DFT (r2SCAN) predicts that TaV2Rh3Ni6 [C2/m] has a bulk modulus of 251 GPa.

PET-MAD-S 1.6+D3(BJ) (machine-learned potential) gives tetragonal CsNa2TaS4 (cesium sodium tantalum sulfide) [I-42m] a bulk modulus of 25 GPa.

PET-OMat-S+D3(BJ) (machine-learned potential) gives rhombohedral Cs5CuAs2 (cesium copper arsenide) [R-3m] a bulk modulus of 16 GPa.

DFT (PBEsol) predicts that orthorhombic VW4Si10 (vanadium tungsten silicide) [Fmmm] has a bulk modulus of 223 GPa.

MACE-MPA-0 (machine-learned potential) gives tetragonal Co-Cu-Ga compound Co5CuGa4 [P4/mmm] a bulk modulus of 179 GPa.

DFT (r2SCAN) gives AgHg2GaS2Se2 [Cm] a bulk modulus of 46 GPa.

DFT (PBEsol) predicts that Cs2K2TeSe [Imma] has a bulk modulus of 15 GPa.

DFT (r2SCAN) predicts that Ga4SnSb2S [Fmm2] has a bulk modulus of 50 GPa.

MACE-MPA-0 (machine-learned potential) predicts that monoclinic Ir-Rh-Co compound IrRh5Co8 [C2] has a bulk modulus of 231 GPa.

MACE-MPA-0 (machine-learned potential) predicts that monoclinic La2Ru2Ga2C (lanthanum ruthenium gallium carbide) [C2/m] has a bulk modulus of 74 GPa.

EAM (force field) gives monoclinic Co-Pd-Ni compound Co2Pd2Ni5 [C2/m] a bulk modulus of 160 GPa.

DFT (PBEsol) predicts that tetragonal Fe5Ga2Si (iron gallium silicide) [I4/mmm] has a bulk modulus of 235 GPa.